First-principles data

1. MgCdTe2 [P-4m2], +1.5% biaxial strain in the (001) plane: PET-MAD-S 1.6 (machine-learned potential) elastic strain energy 1.360 meV per atom, average in-plane stress (σxx + σyy)/2 (tensile > 0) 0.440 GPa
2. CuAlS2 [P63/mmc], -1.2% uniaxial strain along [11-20]: GAM elastic strain energy 0.842 meV per atom, tension-positive uniaxial stress -1.094 GPa
3. trigonal Be₆S₅O [P31m, No. 157], +1.6% biaxial strain in the (0001) plane, other dimensions held: PBEsol+D3(BJ) elastic strain energy 5.545 meV per atom, average in-plane stress (σxx + σyy)/2 (tensile > 0) 4.325 GPa
4. cubic Fr₂LuAgBr₆ [Fm-3m, No. 225], -0.75% uniaxial strain along [110]: PET-MAD-S 1.6 (machine-learned potential) elastic strain energy 0.167 meV per atom, tension-positive uniaxial stress -0.203 GPa